W (Im-3m), Cd solute | r²SCAN (remark: this method missed its lab check on differences between solutes) | equilibrium activation energy of diffusion by vacancies, from its most stable site: 4.99 eV